- Fe7Sn (space group I4/mmm, tetragonal): DFT-r2SCAN total magnetic moment per atom 2.2 μB/atom
- LaEuAg2Cu2Ge4 (space group C222, orthorhombic): DFT-PBEsol total magnetic moment per atom 0.7 μB/atom
- NbCo2 (space group P6_3/mmc, hexagonal), biaxially strained by -3% in the (10-10) plane: DFT-r2SCAN total magnetic moment per atom 1.2 μB/atom
- ZrV2O6 (space group Cm), spins up-up-down: r2SCAN-L total magnetic moment per atom 0.1 μB/atom